We ran harmonic transition-state theory on optB88-vdW//rev-vdW-DF2 on the fragmentation of surface-bound Ir(cyclo[CCHCHCHCH])(cod) into Ir(cod) and cyclo[CCHCHCHCH] adsorbates on iridium (111) (cod: 1,5-cyclooctadiene) (remark: the same calculation in rev-vdW-DF2 missed its lab check on barriers; an adsorbate's ring lies on the surface, and has nearly left its metal; the saddle has no imaginary mode on a rigid slab) and found that its log10 of the forward rate coefficient in s⁻¹ at 200 °C is 7.9, its log10 of the forward rate coefficient in s⁻¹ at 300 °C is 8.8 and its log10 of the forward rate coefficient in s⁻¹ at 400 °C is 9.5. When the reaction CH3OH* → CH2OH* + H* on Ru(10-15) precovered with 1.8 (Cp) per nm² (1.69 nm² cell) is calculated with harmonic transition-state theory on optB88-vdW//rev-vdW-DF2 (remark: the same calculation in rev-vdW-DF2 missed its lab check on clean surfaces' barriers; the barrier may be too high, as the path starts above the reactants' lowest state), the log10 of the forward rate coefficient in s⁻¹ at 200 °C is 4.7, the log10 of the forward rate coefficient in s⁻¹ at 300 °C is 5.9, the log10 of the forward rate coefficient in s⁻¹ at 400 °C is 6.8 and the log10 of the reverse rate coefficient in s⁻¹ per surface site at 300 °C, for unit coverages of the reacting species is 3.6. We ran harmonic transition-state theory on r2SCAN+rVV10//rev-vdW-DF2 on the reaction Ru(Me-amd)2(CO)2* → Ru(CH3NC(CH3)NCH2)(Me-amd)(CO)2* + H* on Al-terminated RuAl(100) precovered with 13.6 H per nm² (1.61 nm² cell, Me-amd: N,N'-dimethylacetamidinate) (remark: the same calculation in rev-vdW-DF2 missed its lab check on clean surfaces' barriers; may be too fast, as any rise to the separated fragments isn't counted) and found that its log10 of the forward rate coefficient in s⁻¹ at 200 °C is 2.5, its log10 of the forward rate coefficient in s⁻¹ at 300 °C is 4.0, its log10 of the forward rate coefficient in s⁻¹ at 400 °C is 5.1 and its log10 of the unblocked reaction probability per gas-surface encounter at 300 °C (no blocking by the layer) is 0.0. When chlorine transfer from cyclo[CH(SiCl3)CHCHCHCH]* to the mixed Si–Ti-terminated C54-TiSi2(131) surface (axes a < b < c), giving cyclo[CH(SiCl2)CHCHCHCH]* + Cl* is calculated with harmonic transition-state theory on rev-vdW-DF2 (remark: this method missed its lab check on barriers), the log10 of the forward rate coefficient in s⁻¹ at 200 °C is 7.0, the log10 of the forward rate coefficient in s⁻¹ at 300 °C is 7.9, the log10 of the forward rate coefficient in s⁻¹ at 400 °C is 8.6, the log10 of the reverse rate coefficient in s⁻¹ per surface site at 300 °C, for unit coverages of the reacting species is -10.9 and the log10 of the reactive sticking coefficient at 300 °C is 0.0.